Simulation summary

1. wurtzite AlN (#186), Sc atom occupying an Al lattice site next to a Ti atom occupying an Al lattice site, charge 0, spin 1/2, about Cs symmetry, nucleus: N with 2 Al at 1.85 Å, 1 Sc at 2.03 Å and 1 Ti at 2.03 Å, 2.03 Å from the atom with the most spin: HSE principal component of A(¹⁴N) with the smallest absolute value -0.17 MHz, ¹⁴N HFC principal value A_ii (second largest in magnitude) -4.59 MHz, largest-magnitude principal component of the nitrogen-14 hyperfine interaction -4.72 MHz, core contribution to A_iso(¹⁴N) -0.41 MHz
2. h-BN (P63/mmc), B on N's site next to Si on B's site, at the measured lattice, charge 0, spin 1/2, about Cs symmetry, nucleus: N with 2 B at 1.43 to 1.45 Å and 1 Si at 1.66 Å, 3.01 Å from the atom with the most spin, mean of 2 alike: HSE principal component of A(¹⁴N) with the smallest absolute value -0.24 MHz, ¹⁴N HFC principal value A_ii (second largest in magnitude) -0.49 MHz, largest-magnitude principal component of the nitrogen-14 hyperfine interaction 1.92 MHz, core contribution to A_iso(¹⁴N) -0.49 MHz
3. wurtzite GaN, Be atom occupying a Ga lattice site next to a Ca atom occupying a Ga lattice site, charge -1, spin 1/2, about C1 symmetry, nucleus: N with 1 Be at 1.79 Å and 3 Ga at 1.94 to 1.95 Å, 2.65 Å from the atom with the most spin: HSE principal component of A(¹⁴N) with the smallest absolute value 10.7 MHz, ¹⁴N HFC principal value A_ii (second largest in magnitude) 10.7 MHz, largest-magnitude principal component of the nitrogen-14 hyperfine interaction 25.1 MHz, core contribution to A_iso(¹⁴N) -4.60 MHz